{"compound": "TiMo2Co2Si3", "space_group": "Cmcm, #63", "system": "at 6 gigapascals", "method": "DFT-PBE", "volume per atom [Å³ per atom]": 12.9}
{"compound": "Al6TeSe3S2", "system": "freestanding sheet, using the Ga6TeSe3S2 cell parameters", "method": "HSE06@PBE", "calculated Eg (direct) [eV]": 2.723}
{"compound": "CdZnO2", "space_group": "P-4m2, #115", "system": "ε_[100] = -0.75%, uniaxial", "method": "DFT-PBEsol", "volume per atom [Å³ per atom]": 13.9}
{"compound": "trigonal BaSi2", "method": "rSCAN", "remark": "doubtful: it includes the strain energy of another functional's geometry", "enthalpy of formation [eV/atom]": -0.39, "experiment": "BaSi2 (Pnma): formation enthalpy -36.6 kcal/mol (298 K)"}
{"compound": "RuCo2Si6", "space_group": "P-3m1", "method": "DFT (LDA)", "electronic DOS in a window of about ±0.2 eV centered on the Fermi energy [states/eV per atom]": 0.372}
{"compound": "Ca2CdGe", "space_group": "Fmmm, #69", "system": "uniaxially strained by +2% along [001], zero transverse strain", "method": "revPBE", "electronic DOS in a window of about ±0.2 eV centered on the Fermi energy [states/eV per atom]": 0.355, "energy relative to the unstrained structure [meV atom⁻¹]": 2.377, "tension-positive uniaxial stress [GPa]": 1.320}
{"compound": "WMoN2", "space_group": "P6_3/mmc, #194", "method": "DFT-PBE", "a [angstrom]": 2.857, "length of lattice vector c [angstrom]": 11.54, "density ρ [g/cm3]": 12.54, "mean NN distance [angstrom]": 2.179}
{"compound": "Ta2PtNiSi4", "space_group": "Pm", "method": "MS2", "calculated electronic band gap [eV]": 0.00}